Computed values

## Co<sub>2</sub>MgSbO<sub>6</sub> (R3, No. 146)
r2SCAN+U results
magnitude of C<sub>Q</sub>(Sb): 37.4 MHz
highest-frequency Sb NQR line: 11.2 MHz

## TiSrO<sub>3</sub> (P2<sub>1</sub>/m, No. 11)
r²SCAN results
magnitude of C<sub>Q</sub>(Ti): 24.2 MHz
highest-frequency Ti NQR line: 4.85 MHz